crystal & symmetry & case & method & remark & result \\
\hline
4H-SiC & - & sulfur-for-carbon substitution, lowest-energy configuration for each charge state & DD-r2SCAN & not checked against measurements & lowest principal value of the elastic dipole tensor for q = +2, E$_{F}$ = E$_{VBM}$ (positive = expansive) 8.1 eV; intermediate principal component of the defect elastic dipole in charge state +2, Fermi energy at the valence-band maximum, positive for a defect that expands the host 17.0 eV; largest eigenvalue of the defect force-dipole tensor at charge +2, with the Fermi level at the valence band edge (positive when the defect expands the lattice) 17.0 eV \\
α-quartz SiO$_{2}$ & P3$_{2}$21, no. 154 & hydrogen at an interstitial site, lowest-energy configuration for each charge state & HSE06 & not checked against measurements & lowest principal value of the elastic dipole tensor for q = -1, E$_{F}$ = E$_{VBM}$ (positive = expansive) -3.0 eV; intermediate principal component of the defect elastic dipole in charge state -1, Fermi energy at the valence-band maximum, positive for a defect that expands the host 5.9 eV; largest eigenvalue of the defect force-dipole tensor at charge -1, with the Fermi level at the valence band edge (positive when the defect expands the lattice) 8.7 eV \\
monoclinic HfO$_{2}$ & - & silicon-for-hafnium substitution, lowest-energy configuration for each charge state & DD-r2SCAN & the supercell may bias an open shell's anisotropy; not checked against measurements & lowest principal value of the elastic dipole tensor for q = +1, E$_{F}$ = E$_{VBM}$ (positive = expansive) -15.2 eV; intermediate principal component of the defect elastic dipole in charge state +1, Fermi energy at the valence-band maximum, positive for a defect that expands the host -6.8 eV; largest eigenvalue of the defect force-dipole tensor at charge +1, with the Fermi level at the valence band edge (positive when the defect expands the lattice) 0.4 eV \\
bromellite (BeO) & - & defect pair of hydrogen at an interstitial site and a vacant oxygen site, lowest-energy configuration for each charge state & DD-r2SCAN & not checked against measurements & lowest principal value of the elastic dipole tensor for q = -3, E$_{F}$ = E$_{VBM}$ (positive = expansive) 17.1 eV; intermediate principal component of the defect elastic dipole in charge state -3, Fermi energy at the valence-band maximum, positive for a defect that expands the host 20.2 eV; largest eigenvalue of the defect force-dipole tensor at charge -3, with the Fermi level at the valence band edge (positive when the defect expands the lattice) 33.0 eV \\
HfZrO4 & Pc & Ta on Hf's site, an ordered alloy, in its lowest form at each charge & HSE06 & the supercell may bias an open shell's anisotropy; not checked against measurements & lowest principal value of the force dipole tensor at defect charge q = 0 (positive when it dilates the crystal) -3.2 eV; intermediate eigenvalue of the elastic dipole tensor in charge state 0 (positive for lattice expansion) -2.4 eV; largest principal value of the elastic dipole tensor in charge state 0 (positive for lattice expansion) -1.3 eV \\
wurtzite GaN & P63mc & interstitial Ta, in its lowest form at each charge & r²SCAN & the same atoms are lower as another defect; not checked against measurements & lowest principal value of the elastic dipole tensor for q = +2, E$_{F}$ = E$_{VBM}$ (positive = expansive) 23.8 eV; intermediate principal component of the defect elastic dipole in charge state +2, Fermi energy at the valence-band maximum, positive for a defect that expands the host 29.9 eV; largest eigenvalue of the defect force-dipole tensor at charge +2, with the Fermi level at the valence band edge (positive when the defect expands the lattice) 32.4 eV \\
zinc-blende Si$_{0.5}$Ge$_{0.5}$ & - & nickel at an interstitial site, ordered alloy, ground-state structure in each charge state & DD-r2SCAN & not checked against measurements & lowest principal value of the force dipole tensor at defect charge q = 0 (positive when it dilates the crystal) 2.1 eV; intermediate eigenvalue of the elastic dipole tensor in charge state 0 (positive for lattice expansion) 2.1 eV; largest principal value of the elastic dipole tensor in charge state 0 (positive for lattice expansion) 4.8 eV \\
α-Al2O3 & R-3c & interstitial Pd, in the lowest form on its migration path & r²SCAN & not checked against measurements & lowest principal value of the force dipole tensor at defect charge q = 0 (positive when it dilates the crystal) 24.6 eV; intermediate eigenvalue of the elastic dipole tensor in charge state 0 (positive for lattice expansion) 30.3 eV; largest principal value of the elastic dipole tensor in charge state 0 (positive for lattice expansion) 35.3 eV \\
ZnGaInO$_{4}$ & P2/m, no. 10 & defect pair of a lithium-for-zinc substitution and an aluminum-for-zinc substitution, cations ordered, energetically most favourable configuration at each charge & HSEsol & the supercell may bias an open shell's anisotropy; not checked against measurements & lowest principal value of the elastic dipole tensor for q = +1, E$_{F}$ = E$_{VBM}$ (positive = expansive) -9.4 eV; intermediate principal component of the defect elastic dipole in charge state +1, Fermi energy at the valence-band maximum, positive for a defect that expands the host -7.2 eV; largest eigenvalue of the defect force-dipole tensor at charge +1, with the Fermi level at the valence band edge (positive when the defect expands the lattice) 0.2 eV \\
wurtzite AlN & P63mc & vacancy of Al next to interstitial H, in its lowest form at each charge & DD-r2SCAN & the spin is unsure; not checked against measurements & lowest principal value of the force dipole tensor at defect charge q = 0 (positive when it dilates the crystal) 4.8 eV; intermediate eigenvalue of the elastic dipole tensor in charge state 0 (positive for lattice expansion) 5.2 eV; largest principal value of the elastic dipole tensor in charge state 0 (positive for lattice expansion) 6.2 eV \\
diamond cubic Si & Fd-3m & As on Si's site next to C on Si's site, in its lowest form at each charge & r²SCAN & the pair may not be bound & lowest principal value of the force dipole tensor at defect charge q = 0 (positive when it dilates the crystal) -14.7 eV; intermediate eigenvalue of the elastic dipole tensor in charge state 0 (positive for lattice expansion) -14.7 eV; largest principal value of the elastic dipole tensor in charge state 0 (positive for lattice expansion) 0.9 eV \\
MgO & Fm-3m & Zn on Mg's site, in its lowest form at each charge & HSE06 & the supercell may bias an open shell's anisotropy; not checked against measurements & lowest principal value of the elastic dipole tensor for q = +1, E$_{F}$ = E$_{VBM}$ (positive = expansive) 0.3 eV; intermediate principal component of the defect elastic dipole in charge state +1, Fermi energy at the valence-band maximum, positive for a defect that expands the host 0.3 eV; largest eigenvalue of the defect force-dipole tensor at charge +1, with the Fermi level at the valence band edge (positive when the defect expands the lattice) 3.2 eV \\
beta-Ga$_{2}$O$_{3}$ & - & defect pair of a lithium-for-gallium substitution and a chlorine-for-oxygen substitution, lowest-energy configuration for each charge state & HSE06 & the supercell may bias an open shell's anisotropy; not checked against measurements & lowest principal value of the force dipole tensor at defect charge q = 0 (positive when it dilates the crystal) 9.2 eV; intermediate eigenvalue of the elastic dipole tensor in charge state 0 (positive for lattice expansion) 10.5 eV; largest principal value of the elastic dipole tensor in charge state 0 (positive for lattice expansion) 11.3 eV \\
Ge & - & defect pair of fluorine at an interstitial site and a substitutional carbon atom, lowest-energy configuration for each charge state & r²SCAN & - & lowest principal value of the elastic dipole tensor for q = -1, E$_{F}$ = E$_{VBM}$ (positive = expansive) -9.2 eV; intermediate principal component of the defect elastic dipole in charge state -1, Fermi energy at the valence-band maximum, positive for a defect that expands the host -8.5 eV; largest eigenvalue of the defect force-dipole tensor at charge -1, with the Fermi level at the valence band edge (positive when the defect expands the lattice) -8.1 eV \\
θ-TaN & P$\bar{6}$m2, no. 187 & defect pair of a vacant tantalum site and an indium-for-tantalum substitution, most stable configuration on the diffusion path & PBEsol & a rival form or path lies close; not checked against measurements & lowest eigenvalue of the elastic dipole tensor (positive for lattice expansion) -12.4 eV; P$_{2}$, elastic dipole tensor eigenvalue with P$_{1}$ ≤ P$_{2}$ ≤ P$_{3}$ (positive for expansion) 5.0 eV; largest principal value of the elastic dipole tensor (positive for lattice expansion) 7.1 eV \\
alpha-MoSi2 & I4/mmm & In on Si's site & RPBE & not checked against measurements & lowest eigenvalue of the elastic dipole tensor (positive for lattice expansion) 9.2 eV; P$_{2}$, elastic dipole tensor eigenvalue with P$_{1}$ ≤ P$_{2}$ ≤ P$_{3}$ (positive for expansion) 9.2 eV; largest principal value of the elastic dipole tensor (positive for lattice expansion) 18.4 eV \\
C16 Al$_{2}$Cu & - & ruthenium-for-copper substitution & r²SCAN & not checked against measurements & lowest eigenvalue of the elastic dipole tensor (positive for lattice expansion) 2.1 eV; P$_{2}$, elastic dipole tensor eigenvalue with P$_{1}$ ≤ P$_{2}$ ≤ P$_{3}$ (positive for expansion) 2.9 eV; largest principal value of the elastic dipole tensor (positive for lattice expansion) 2.9 eV \\
C54 TiSi$_{2}$ & Fddd, no. 70 & nickel-for-titanium substitution & r²SCAN & not checked against measurements & lowest eigenvalue of the elastic dipole tensor (positive for lattice expansion) -7.6 eV; P$_{2}$, elastic dipole tensor eigenvalue with P$_{1}$ ≤ P$_{2}$ ≤ P$_{3}$ (positive for expansion) -4.6 eV; largest principal value of the elastic dipole tensor (positive for lattice expansion) -2.5 eV \\
Si$_{2}$N$_{2}$O & Cmc2$_{1}$, no. 36 & germanium at an interstitial site, most stable configuration on the diffusion path & PBEsol & not checked against measurements & lowest principal value of the elastic dipole tensor for q = +2, E$_{F}$ = E$_{VBM}$ (positive = expansive) -5.5 eV; intermediate principal component of the defect elastic dipole in charge state +2, Fermi energy at the valence-band maximum, positive for a defect that expands the host -3.0 eV; largest eigenvalue of the defect force-dipole tensor at charge +2, with the Fermi level at the valence band edge (positive when the defect expands the lattice) 2.0 eV \\
cubic diamond (C) & - & substitutional fluorine atom, lowest-energy configuration for each charge state & DD-r2SCAN & - & lowest principal value of the force dipole tensor at defect charge q = 0 (positive when it dilates the crystal) 17.5 eV; intermediate eigenvalue of the elastic dipole tensor in charge state 0 (positive for lattice expansion) 17.5 eV; largest principal value of the elastic dipole tensor in charge state 0 (positive for lattice expansion) 26.5 eV \\
rutile GeO2 & P42/mnm & Zn on Ge's site, in its lowest form at each charge & HSE06 & the supercell may bias an open shell's anisotropy; not checked against measurements & lowest principal value of the force dipole tensor at defect charge q = 0 (positive when it dilates the crystal) 8.6 eV; intermediate eigenvalue of the elastic dipole tensor in charge state 0 (positive for lattice expansion) 15.1 eV; largest principal value of the elastic dipole tensor in charge state 0 (positive for lattice expansion) 17.2 eV \\
zinc-blende GaP & F-43m & Si on Ga's site next to a vacancy of Ga, in the lowest form on its migration path & PBEsol & not checked against measurements & lowest principal value of the elastic dipole tensor for q = -2, E$_{F}$ = E$_{VBM}$ (positive = expansive) -11.7 eV; intermediate principal component of the defect elastic dipole in charge state -2, Fermi energy at the valence-band maximum, positive for a defect that expands the host -11.1 eV; largest eigenvalue of the defect force-dipole tensor at charge -2, with the Fermi level at the valence band edge (positive when the defect expands the lattice) -10.1 eV \\
BN & F-43m & interstitial Ti, in the lowest form on its migration path & PBEsol & a rival form or path lies close; not checked against measurements & lowest principal value of the elastic dipole tensor for q = +2, E$_{F}$ = E$_{VBM}$ (positive = expansive) 39.1 eV; intermediate principal component of the defect elastic dipole in charge state +2, Fermi energy at the valence-band maximum, positive for a defect that expands the host 48.8 eV; largest eigenvalue of the defect force-dipole tensor at charge +2, with the Fermi level at the valence band edge (positive when the defect expands the lattice) 50.3 eV \\
monoclinic ZrO2 & P21/c & interstitial Si, in the lowest form on its migration path & r²SCAN & not checked against measurements & lowest principal value of the elastic dipole tensor for q = +4, E$_{F}$ = E$_{VBM}$ (positive = expansive) -0.6 eV; intermediate principal component of the defect elastic dipole in charge state +4, Fermi energy at the valence-band maximum, positive for a defect that expands the host 10.3 eV; largest eigenvalue of the defect force-dipole tensor at charge +4, with the Fermi level at the valence band edge (positive when the defect expands the lattice) 21.6 eV \\
α-Ti & P63/mmc & Sn on Ti's site & PBEsol & this method missed its lab check & lowest eigenvalue of the elastic dipole tensor (positive for lattice expansion) 1.9 eV; P$_{2}$, elastic dipole tensor eigenvalue with P$_{1}$ ≤ P$_{2}$ ≤ P$_{3}$ (positive for expansion) 1.9 eV; largest principal value of the elastic dipole tensor (positive for lattice expansion) 4.4 eV \\
hexagonal La$_{2}$O$_{3}$ & P$\bar{3}$m1, no. 164 & fluorine at an interstitial site, most stable configuration on the diffusion path & r²SCAN & not checked against measurements & lowest principal value of the elastic dipole tensor for q = -1, E$_{F}$ = E$_{VBM}$ (positive = expansive) 0.8 eV; intermediate principal component of the defect elastic dipole in charge state -1, Fermi energy at the valence-band maximum, positive for a defect that expands the host 6.9 eV; largest eigenvalue of the defect force-dipole tensor at charge -1, with the Fermi level at the valence band edge (positive when the defect expands the lattice) 6.9 eV \\
GaAs & - & titanium-for-gallium substitution, lowest-energy configuration for each charge state & HSE06 & - & lowest principal value of the force dipole tensor at defect charge q = 0 (positive when it dilates the crystal) 2.2 eV; intermediate eigenvalue of the elastic dipole tensor in charge state 0 (positive for lattice expansion) 2.2 eV; largest principal value of the elastic dipole tensor in charge state 0 (positive for lattice expansion) 3.7 eV \\
beta-Si$_{3}$N$_{4}$ & P6$_{3}$/m, no. 176 & potassium at an interstitial site, most stable configuration on the diffusion path & PBEsol & not checked against measurements & lowest principal value of the elastic dipole tensor for q = +1, E$_{F}$ = E$_{VBM}$ (positive = expansive) -2.2 eV; intermediate principal component of the defect elastic dipole in charge state +1, Fermi energy at the valence-band maximum, positive for a defect that expands the host 12.4 eV; largest eigenvalue of the defect force-dipole tensor at charge +1, with the Fermi level at the valence band edge (positive when the defect expands the lattice) 12.4 eV \\
cubic Y2O3 & Ia-3 & F on O's site, in its lowest form at each charge & DD-r2SCAN & not checked against measurements & lowest principal value of the elastic dipole tensor for q = +1, E$_{F}$ = E$_{VBM}$ (positive = expansive) 0.0 eV; intermediate principal component of the defect elastic dipole in charge state +1, Fermi energy at the valence-band maximum, positive for a defect that expands the host 1.1 eV; largest eigenvalue of the defect force-dipole tensor at charge +1, with the Fermi level at the valence band edge (positive when the defect expands the lattice) 1.3 eV \\
AlAs & - & chlorine at an interstitial site, most stable configuration on the diffusion path & r²SCAN & not checked against measurements & lowest principal value of the elastic dipole tensor for q = +1, E$_{F}$ = E$_{VBM}$ (positive = expansive) 5.3 eV; intermediate principal component of the defect elastic dipole in charge state +1, Fermi energy at the valence-band maximum, positive for a defect that expands the host 6.3 eV; largest eigenvalue of the defect force-dipole tensor at charge +1, with the Fermi level at the valence band edge (positive when the defect expands the lattice) 20.9 eV \\
wurtzite ZnO & P63mc & Al on Zn's site next to a vacancy of Zn, in the lowest form on its migration path & HSE06 & a rival form or path lies close; not checked against measurements & lowest principal value of the elastic dipole tensor for q = -1, E$_{F}$ = E$_{VBM}$ (positive = expansive) -3.3 eV; intermediate principal component of the defect elastic dipole in charge state -1, Fermi energy at the valence-band maximum, positive for a defect that expands the host -2.7 eV; largest eigenvalue of the defect force-dipole tensor at charge -1, with the Fermi level at the valence band edge (positive when the defect expands the lattice) -1.2 eV \\